- amorphous oxide with a metal composition of In:Ga:Zn = 1:4:1, O atom (bonded to 3 Ga; 2.96 Å from the defect) at an O vacancy (charge 0; the missing O was bonded to 3 Ga; nearest metals Ga at 1.5 Å, Ga at 1.7 Å, Ga at 2.3 Å, Ga at 3.1 Å and Zn at 3.1 Å): LAK on r²SCAN geometries (remark: such values missed their lab check; a learned potential made the glass) C_Q(¹⁷O) 4.72 MHz
- an isolated pair of neutral B and Se atoms, lowest electronic state found, the interaction energy over the bare nuclei's repulsion: scalar-relativistic r²SCAN (remark: not checked against measurements) interatomic screening function at 1.4 Å separation -0.00101, interatomic screening function at 1.5 Å separation -0.00235
- hexagonal La₂O₃ (space group P-3m1, No. 164), substitutional ruthenium impurity at the lanthanum site: HSE06 hybrid DFT (remark: a further charge may be stable; the carriers may be the host's own; a charge may not be stable) highest stable charge state 5 e
- amorphous SiBCN with 8% H (modelled as Si28B24N54C8H10), one CH4 molecule, at one cell's lowest site, centred 2.84 Å from the nearest atom of the undisturbed glass, closest contact H to H 2.43 Å: r²SCAN on r²SCAN+rVV10 geometries (remark: not checked against measurements; the glass is a bond-switching model; for the intact gas, which may also react with the glass) binding energy of the dissolved species in the host (free gas as zero, negative if bound) -0.14 eV